PET-MAD-S 1.6+D3(BJ) (machine-learned potential) predicts that a Pb-on-In substitution (Pb$_{\mathrm{In}}$) (next to 1 In and 3 Se) in In$_3$GaTe$_2$Se$_2$ in P3m1, trigonal (1 in 12) has a substitution energy E$_{sub}$ of 1.15 eV.